Computed values

Formula; Space group; Functional; Remark; B_0 [GPa]
Rb2TeCl4I2; I4/m; DFT (PBEsol); -; 10
Mn2YSi; R3m, #160; MACE-MPA-0 (machine-learned potential); -; 104
SrNi4P2; Cmmm; PET-OMat-S (machine-learned potential); -; 86
TiSb2P2; Amm2, #38; r2SCAN meta-GGA; -; 77
Zn2AgAu2Ca; P-3m1, #164; PET-OMAD-S (machine-learned potential); -; 72
Ti2Al3Pt3; Pmmn; DFT (PBEsol); -; 167
Ag4K4Rb4As3P; Cm, #8; PET-OMAD-S+D3(BJ) (machine-learned potential); -; 26
GaCu2Zr; Fm-3m, #225; DFT (PBEsol); -; 144
VSnO4; I41md; PET-OMat-S (machine-learned potential); -; 196
IrNi3; P4/mmm; PET-OMat-S (machine-learned potential); -; 221
Be4LiNa3Sb4; I4mm, #107; DFT (PBEsol); -; 33
PdRhScMg; F-43m, #216; PET-MAD-S 1.6 (machine-learned potential); -; 116
Ni3Pt3Ir; R-3, #148; DFT (PBEsol); -; 267
Nb2HfSb; Cmcm, #63; DFT (PBEsol); -; 154
Ga2Te5; C2/m, #12; rVV10; -; 23
Mo3Ta3C4; P4mm, #99; PET-OMat-S (machine-learned potential); -; 272
Ga5In2P3Sb4; R3m, #160; DFT (PBEsol); -; 58
RhIr4Y2B4; Fmmm, #69; SevenNet-0 (machine-learned potential); -; 208
Ti2Cs2TeSe3; P1, #1; r2SCAN meta-GGA; -; 14
GaZn3Pd2Ir4Fe2Ti4; Fmm2, #42; MACE-MPA-0 (machine-learned potential); -; 183
BiInCuCo; Pmc2_1, #26; PET-OMat-S (machine-learned potential); -; 71
PtGaGe; F-43m; MACE-MPA-0 (machine-learned potential); -; 99
Al4Se4TeS; Pmm2, #25; PET-OMat-S+D3(BJ) (machine-learned potential); -; 27
In2TlN3O6; C2, #5; MACE-MPA-0 (machine-learned potential); doubtful: it relaxed to a cell whose proportions differ from the given one's by over 8%; 8
CaS2; Immm, #71; HSE06 hybrid DFT; -; 48
NbTiZr2N4; P4mm, #99; DFT (PBEsol); -; 283
Sn2Ni4Sr4Si5Ge; Cm, #8; SevenNet-0 (machine-learned potential); -; 70
Sr3Al2Sn4; C2/m; DFT (PBEsol); -; 42
AcLa7; Fm-3m, #225; DFT (PBEsol); -; 28
GaZn3Y4; R-3m, #166; SevenNet-0 (machine-learned potential); -; 63
Sc3Mg5; I4/mmm, #139; MACE-MPA-0 (machine-learned potential); -; 48
Zn2HgMgTe2Se2; C2, #5; PET-OMat-S+D3(BJ) (machine-learned potential); -; 48